{"formula": "clean (111) surface of Rh", "case": "reaction ZnEt2 → ZnEt* + Et* (dissociative adsorption), 0.99 nm² cell", "xc": "rev-vdW-DF2//r2SCAN+rVV10", "remark": "not checked against measurements; its electronic state is in doubt; r2SCAN+rVV10's magnetism here may be an artefact", "reaction energy (from the separated reactants to the product) [eV]": -2.12, "reaction energy (from the separated reactants to the product, at the best site found) [eV]": -2.27}
{"formula": "pristine TiN(100)", "case": "reaction [C4H10O3Si]H* + Ru(EtCp)2 → [C4H10O3Si]Ru(EtCp)* + EtCpH (Ru(EtCp)2 = bis(ethylcyclopentadienyl)ruthenium) at a full inhibitor layer of butyltrihydroxysilane (bound by Si(nBu)(OH)3 → SiC4H11O3* + ½ H2; 5.6 per nm²), 1.78 nm² cell, gas at 10 Pa", "xc": "transition-state theory on r2SCAN+rVV10", "remark": "not checked against measurements; from a constrained structure, not a true saddle; its electronic state is in doubt; with estimated vibrations", "Arrhenius activation energy of the reaction from the adsorbed state (250 °C) [eV]": 8.61, "log10 of the prefactor of the reaction from the adsorbed state in s⁻¹ (250 °C)": 13.5, "log10 of the rate constant of the reaction from the adsorbed state in s⁻¹ (250 °C)": -69.5}
{"formula": "CaZrO3 with the perovskite structure", "case": "(111) film at -2% biaxial strain, space group P21/c, pseudocubic axes a ≤ b ≤ c", "xc": "r2SCAN+rVV10", "remark": "this method missed its lab check; r2SCAN+rVV10 missed a lab check of how strain shifts anatase's soft mode", "soft-mode frequency along a [cm-1]": 99, "soft-mode frequency along b [cm-1]": 202, "soft-mode frequency along c [cm-1]": 202, "soft-mode share of the ionic permittivity along a": 0.51, "soft-mode share of the ionic permittivity along b": 0.15, "soft-mode share of the ionic permittivity along c": 0.15}
{"formula": "pseudomorphic Al0.25Ga0.75As on GaAs(001)", "case": "As atom (bonded to 1 Al at 2.45 Å and 3 Ga at 2.46 Å; 7.8 Å into the Al0.25Ga0.75As from the interface) in a stack", "xc": "PBEsol ΔSCF on HSE06 geometries", "remark": "atoms' shifts narrowly missed their lab check; one small model of the interface; the alloy is an ordered stand-in; includes this model's interface dipole", "core-level As 3d binding-energy shift (relative to the mean line inside the GaAs) [eV]": -0.03, "initial-state part of the As 3d shift (relative to the mean line inside the GaAs) [eV]": -0.09, "final-state (screening) part of the As 3d shift (relative to the mean line inside the GaAs) [eV]": 0.06}